## SrFe2O4 in Cm
r2SCAN results
ρ: 4.32 g cm⁻³
decomposition energy ΔE_d (compound minus competing phases): 5 meV atom⁻¹
E_coh: 5.36 eV atom⁻¹

## HgCdC₄N₄ in No. 215
r2SCAN results
G: 2 GPa
Young's modulus (Y): 5 GPa

## Cu₃CsTe₂ in No. 12
r2SCAN+rVV10 results
remark: the crystal is unstable
energy released on O₂ uptake: 4.26 eV per molecule

## InNaK₂H₆ in No. 225
r2SCANh results
calculated minimum direct band gap: 2.73 eV
ρ: 2.50 g cm⁻³
decomposition energy ΔE_d (compound minus competing phases): 17 meV atom⁻¹

## Sc₄NiBN₄ in No. 129
r2SCAN results
ρ: 4.67 g cm⁻³
decomposition energy ΔE_d (compound minus competing phases): 16 meV atom⁻¹
E_coh: 6.40 eV atom⁻¹
density of states at the Fermi level: 0.19 per eV per atom

## Cs2TlNbTe4 in I-42m
r2SCAN+rVV10 results
magnetic moment: 0.00 μB per atom

## AgMn₂LiSb₂ in No. 93
r2SCAN results
magnetic moment: 0.00 μB per atom

## BaLiSF in No. 129
r2SCAN results
magnetic moment: 0.00 μB per atom

## CuSrSi₃ in No. 107
r2SCAN results
ρ: 4.36 g cm⁻³
E_coh: 4.22 eV atom⁻¹
density of states at the Fermi level: 0.19 per eV per atom

## cubic BiLi₃
a fit to the RPA's screening (on r2SCAN's bands) results
inverse range of the dielectric screening: 1.08 Å⁻¹

## CuAs₄Br in No. 2
HSE06 results
calculated VBM–CBM gap: 1.11 eV

## Li₂RbP in No. 59, gap: HSE06, wavelength: 589, thickness: 500
r2SCAN with independent particles and HSE06's gap, at long wavelengths results
static refractive index in the independent-particle approximation: 2.29
long-wavelength birefringence in the independent-particle approximation: 0.106